formula  space group  case  method  remark  result
(110)-oriented Zn$_{3}$Pd$_{2}$Ti surface  P4mm  9.0 Å thick layer  DFT (r2SCAN)  doubtful  density of states within about 0.2 eV of the Fermi level 0.464 states/eV per atom
ThNiSi  I41md  (110) surface, 7.1 Å film  MVS  -  density of states within about 0.2 eV of the Fermi level 0.829 states/eV per atom
(101)-oriented Au$_{5}$La$_{4}$Ca surface  P4/mmm  10.8 Å thick layer  optB88-vdW  -  density of states within about 0.2 eV of the Fermi level 0.942 states/eV per atom
(100)-oriented AgPdSrAs$_{2}$ surface  P4/nmm  6.6 Å thick layer  hybrid DFT (HSE06)  -  density of states within about 0.2 eV of the Fermi level 0.535 states/eV per atom
HfW2TiO8  Imm2  (010) surface, 10.2 Å film  hybrid DFT (HSE06)  -  density of states within about 0.2 eV of the Fermi level 0.248 states/eV per atom
(10-10)-oriented Sn$_{2}$Al$_{3}$RuY$_{3}$ surface  P-62m  12.4 Å thick layer  r2SCAN+SOC  -  density of states within about 0.2 eV of the Fermi level 0.424 states/eV per atom
SnIrS$_{4}$  P2/m  ultrathin sheet, 1-layer-thick film  rVV10  -  density of states within about 0.2 eV of the Fermi level 0.937 states/eV per atom
AuBaGe  P-6m2  -  DFT (PBEsol)  -  density of states within about 0.2 eV of the Fermi level 0.843 states/eV per atom; mean Fermi velocity 3.535 10⁵ m/s
(10-10)-oriented NiCa$_{6}$Sb$_{2}$ surface  P-62m  21.4 Å thick layer  DFT-LDA  -  density of states within about 0.2 eV of the Fermi level 0.631 states/eV per atom
(10-11)-oriented CoIr$_{2}$Ti$_{4}$ surface  R-3m  10.9 Å thick layer  r2SCAN+rVV10  doubtful: the run may have ended in a false, metastable or unconverged electronic or spin state  density of states within about 0.2 eV of the Fermi level 0.780 states/eV per atom; spin polarisation near the Fermi level 20.24 %; largest spin moment on one atom 1.356 μB
Sr2Pd3  Cmce  (110) surface, 7.2 Å film  DFT (PBEsol)  -  density of states within about 0.2 eV of the Fermi level 0.444 states/eV per atom
VHf$_{2}$CN$_{2}$  P3m1  -  hybrid DFT (HSE06)  -  density of states within about 0.2 eV of the Fermi level 0.287 states/eV per atom
(100)-oriented AlTi$_{2}$ surface  Pnma  10.2 Å thick layer  DFT (PBEsol)  -  density of states within about 0.2 eV of the Fermi level 1.133 states/eV per atom
BiFr$_{3}$  -  slab model of the (110) surface, approximately 10 Å thick, with Na on the outermost Fr sites  DFT (r2SCAN)  doubtful  density of states within about 0.2 eV of the Fermi level 0.529 states/eV per atom
(100)-oriented InZnMg$_{3}$ surface  C2/m  10.0 Å thick layer  DFT-LDA  -  density of states within about 0.2 eV of the Fermi level 0.379 states/eV per atom
Ga$_{3}$In$_{2}$N$_{3}$As$_{2}$  Cm  -  HISS  -  density of states within about 0.2 eV of the Fermi level 0.033 states/eV per atom